When a neutral Pb vacancy defect in PbMgCs2 (space group Cmcm) (32-atom cell, μi = μi(pure element)) is calculated with r2SCAN+rVV10, the formation enthalpy is 2.04 eV.
When a neutral B vacancy defect in Al3BN2P2 (space group P-4m2) (64-atom cell, μi = μi(pure element)) is calculated with r2SCAN+D3(BJ), the formation enthalpy is 2.74 eV.
When a neutral Li interstitial in ScBaP2O8 (space group P-3m1) (36-atom cell, μi = μi(pure element)) is calculated with r2SCAN+SOC, the formation enthalpy is -4.77 eV.
When a neutral Ir vacancy defect (site 2 of 3) in In3Ir5 (space group Cmmm) (32-atom host supercell, In-rich regime) is calculated with PET-OMat-S (machine-learned potential), the formation enthalpy is 0.33 eV.
When a neutral S vacancy defect in ZnCd3SSe3 (space group Pm) (32-atom cell, μi = μi(pure element)) is calculated with r2SCAN+D4 (remark: doubtful: it includes the strain energy of another functional's geometry), the formation enthalpy is 3.20 eV.
We ran DFT-LDA on a neutral Pd vacancy in PdCuZn2 (space group P4/mmm) (32-atom cell, from the pure elements) (remark: doubtful: it includes the strain energy of another functional's geometry) and found that its formation enthalpy is 2.41 eV.
When a neutral Sb-on-Ga antisite defect (site 2 of 3) in Al2Ga5Sb7 (space group P1) (28-atom cell, μi = μi(pure element)) is calculated with GGA-PBEsol (remark: doubtful), the formation enthalpy is 1.67 eV.
When a neutral B interstitial in B2 PdCa (32-atom host supercell, Ca-rich regime) is calculated with r²SCAN, the formation enthalpy is 1.46 eV.